Simulation summary

a (001)-oriented CoNiGeSi surface (P2₁/m, no. 11) (thickness t = 5.9 Å) was studied in PBEsol, where its DOS near EF (about ±0.2 eV) equals 0.673 states/eV per atom. A (010) film of ZrTiSi2 (about 14 Å thick (on the ordered crystal's own axes), with Nb for the outermost Zr) was studied in PBE, where its DOS near EF (about ±0.2 eV) equals 0.559 states/eV per atom. Within PBE, a (100)-oriented Hf₂Ag surface (I4/mmm, no. 139) (thickness t = 4.8 Å) is found to have a DOS near EF (about ±0.2 eV) of 1.246 states/eV per atom. A thin (10-10)-oriented layer of Ta₂C (thickness ≈ 8 Å, V substituted for the outermost Ta) was studied in PBEsol, where its DOS near EF (about ±0.2 eV) equals 0.724 states/eV per atom, its spin polarization near the Fermi level equals 19.64 % and its largest atomic spin magnetic moment equals 1.266 μ_B. Within r2SCAN, a (010)-oriented NbSb₂ surface (C2/m, no. 12) (thickness t = 5.4 Å) is found to have a DOS near EF (about ±0.2 eV) of 0.631 states/eV per atom. a (001)-oriented MgHg₂ surface (C2/m, no. 12) (thickness t = 6.8 Å) was studied in PBEsol, where its DOS near EF (about ±0.2 eV) equals 0.420 states/eV per atom. Within PBE, a thin (010)-oriented layer of TiSi (thickness ≈ 7 Å, Al substituted for the outermost Si) is found to have a DOS near EF (about ±0.2 eV) of 0.907 states/eV per atom. Within PBEsol, ZrCuSiAs (P4/nmm, no. 129) is found to have a DOS near EF (about ±0.2 eV) of 0.187 states/eV per atom. Within revPBE, a (110)-oriented TaTiC₂ surface (P4/mmm, no. 123) (thickness t = 10.9 Å) is found to have a DOS near EF (about ±0.2 eV) of 0.316 states/eV per atom. a (100)-oriented TiNbO₄ surface (I-4m2, no. 119) (thickness t = 7.8 Å) was studied in LDA, where its DOS near EF (about ±0.2 eV) equals 0.191 states/eV per atom. a (101)-oriented ZrGeSb surface (P4/nmm, no. 129) (thickness t = 13.8 Å) was studied in optB86b-vdW, where its DOS near EF (about ±0.2 eV) equals 0.359 states/eV per atom. Within AM05, TiVO₄ (Cmmm, no. 65) is found to have a DOS near EF (about ±0.2 eV) of 0.495 states/eV per atom, a spin polarization near the Fermi level of 98.74 % and a largest atomic spin magnetic moment of 0.935 μ_B. Within PBEsol, NiCuZn₂ (Pmmm, no. 47) is found to have a DOS near EF (about ±0.2 eV) of 0.398 states/eV per atom. Within PBE, a (110)-oriented InSn surface (P4/mmm, no. 123) (thickness t = 4.7 Å) is found to have a DOS near EF (about ±0.2 eV) of 0.709 states/eV per atom. Within PBEsol, a thin (111)-oriented layer of LiAu₃ (thickness ≈ 9 Å, Al substituted for the outermost Au) is found to have a DOS near EF (about ±0.2 eV) of 0.366 states/eV per atom. Within PBE, a (001)-oriented orthorhombic MnP surface (thickness t = 8.8 Å) is found to have a DOS near EF (about ±0.2 eV) of 0.638 states/eV per atom, a spin polarization near the Fermi level of -37.80 % and a largest atomic spin magnetic moment of 2.344 μ_B.